Crystal & Symmetry & Case & experiment & Theory & Remark & Result \\
\hline
SrTiO3 & P21/m & - & SrTiO3 (Pm-3m): smallest direct gap 3.74 eV (photoelectrolysis quantum efficiency) & HSE12s & - & computed lowest direct band-gap energy E_dir 6.232 eV \\
rhombohedral CoCs2F6Na & R-3m & substitutional Mg on the Na site (Mg_Na), 1 of 4 replaced & - & r²SCAN0 & - & computed E_gap (HOMO-LUMO) 0.000 eV; net spin magnetization integrated over the cell 15 μ_B; maximum site-projected spin moment 3.370 μ_B \\
(001) B1 NZr surface & - & film thickness 15.9 Å & - & DFT (r2SCAN) & - & DOS near E_F (about ±0.2 eV) 0.338 states/eV per atom \\
tetragonal AgCuO4Sr2 & P4/mmm & - & - & DFT (PBEsol) & - & bulk elastic modulus 113 GPa \\
(10-10) hexagonal Al3AsSb2 surface & P63mc & film thickness 11.0 Å & - & hybrid DFT (HSE06) & - & computed bandgap energy 1.34 eV \\
cubic CoRhV6 & Pm-3 & - & - & BEEF-vdW & - & DOS near E_F (about ±0.4 eV) 1.058 states/eV per atom \\
orthorhombic PdPtTi & Pnma & - & - & DFT (r2SCAN) & - & cell parameter a 5.013 Å; lattice constant b 4.424 Å; length of lattice vector c 8.221 Å \\
orthorhombic N2PZr4 & Cmcm & - & - & MS-PBEl & - & DOS near E_F (about ±0.4 eV) 0.443 states/eV per atom \\
(100) tetragonal Ge2Ti3Zr surface & I4mm & film thickness 3.7 Å & - & r²SCAN+SOC & - & DOS near E_F (about ±0.2 eV) 1.288 states/eV per atom \\
cubic AlPtTa & F-43m & neutral Al on the Pt site (Al_Pt), 24-atom host supercell & - & DFT (r2SCAN) & - & net spin magnetization integrated over the cell 3 μ_B; maximum site-projected spin moment 0.442 μ_B \\
(11-20) rhombohedral NiPt2Si4 surface & R-3m & film thickness 7.5 Å & - & hybrid DFT (HSE06) & - & work function 4.99 eV \\
(0001) rhombohedral Au2In2Ni3 surface & R-3m & film thickness 6.7 Å & - & rMS-RPBEl & doubtful: it includes the strain energy of another functional's geometry & surface energy 1.13 J m⁻² \\
A15 SbV3 & - & substitutional Bi on the Sb site (Bi_Sb), 1 of 8 replaced & - & vdW-DF-cx & - & DOS near E_F (about ±0.4 eV) 0.842 states/eV per atom \\
cubic Ba3Pd4Zn4 & I-43m & - & - & r²SCAN-L & - & computed bandgap energy 0.00 eV \\
(001) monoclinic Ge2Pt3Si2 surface & C2/m & film thickness 14.9 Å & - & hybrid DFT (HSE06) & - & DOS near E_F (about ±0.2 eV) 0.299 states/eV per atom \\
tetragonal CoNi5Pd & I4mm & - & - & DFT (PBEsol) & - & DOS near E_F (about ±0.4 eV) 1.397 states/eV per atom; spin polarization near E_F -63.12 %; maximum site-projected spin moment 1.739 μ_B \\
CaLa2Te3 & - & (10-10)-oriented film, t_film ≈ 12 Å, surface ∥ parent {211}_cubic & - & DFT (PBEsol) & - & cell parameter a 4.487 Å; lattice constant b 11.06 Å; mean nearest-neighbour (NN) spacing 3.077 Å; separation of the outermost nuclei along the surface normal 10.17 Å \\
cubic AgMgP & F-43m & - & - & DFT (PBEsol) & - & computed bandgap energy 0.00 eV \\
Sc5Se4Si & - & (100)-oriented film, roughly 9 Å in thickness, a {310} face of the cubic parent, outermost selenium substituted with tellurium & - & SG4 & - & DOS near E_F (about ±0.2 eV) 0.478 states/eV per atom \\
(11-20) rhombohedral As2Li4Sr surface & R-3m & film thickness 10.9 Å & - & mBEEF & - & CBM depth below vacuum 2.64 eV \\
CoI3 & C2/m & sheet, 2 layers & - & rVV10 & doubtful & CBM effective mass 2.97 m_e \\
trigonal NbS2Se2Sn & P-3m1 & substitutional Fe on the Sn site (Fe_Sn), 1 of 4 replaced & - & optB88-vdW & doubtful & spin polarization near E_F -28.24 %; net spin magnetization integrated over the cell 1.311 μ_B \\
cubic Cl6KV & F-43m & - & - & hybrid DFT (HSE06) & - & E_f -1.31 eV atom⁻¹ \\
orthorhombic Ge2Pt5Si3Ti5 & Imm2 & substitutional vanadium on the Ti site (site 1 of 3), 1 of 10 replaced & - & optPBE-vdW & - & computed widest DOS gap near the Fermi level E_F 0.589 eV; computed E_gap (HOMO-LUMO) 0.000 eV \\
NaFeS2O8 & C2/m & neutral S vacancy, 36-atom cell, from the pure elements & - & hybrid DFT (HSE06) & not the ground state; doubtful: it includes the strain energy of another functional's geometry & defect formation energy 9.32 eV \\
Pd2Ni & Immm & (110) surface, 10.8 Å film & - & r²SCAN+rVV10 & - & DOS near E_F (about ±0.2 eV) 0.799 states/eV per atom; spin polarization near E_F -65.46 %; maximum site-projected spin moment 1.197 μ_B \\
AgAs2Sc & - & (101)-oriented film, with a thickness of about 11 Å, orientation given in the ordered crystal's own axes & - & DFT (r2SCAN) & - & work function 3.47 eV \\
orthorhombic FeLiO4P & Cmcm & substitutional Cu on the Fe site (Cu_Fe), 1 of 4 replaced & - & hybrid DFT (HSE06) & - & computed widest DOS gap near the Fermi level E_F 2.128 eV; computed E_gap (HOMO-LUMO) 1.179 eV; net spin magnetization integrated over the cell 13 μ_B; maximum site-projected spin moment 3.581 μ_B \\
rhombohedral NpRh3 & R-3m & - & - & SOGGA & doubtful: the cell isn't fully relaxed & net magnetic moment μ 0.00 Bohr magnetons per atom \\
rhombohedral Cu2Ir3 & R-3m & - & - & DFT (PBEsol) & - & volume 13.2 Å³/atom \\
(11-20) rhombohedral AuNiPd2 surface & R-3m & film thickness 9.6 Å & - & DFT (PBEsol) & - & DOS near E_F (about ±0.2 eV) 1.372 states/eV per atom; maximum site-projected spin moment 0.952 μ_B \\
MoRu2 & - & (0001)-oriented film, roughly 13 angstroms thick & - & HSE12s & - & DOS near E_F (about ±0.2 eV) 0.794 states/eV per atom \\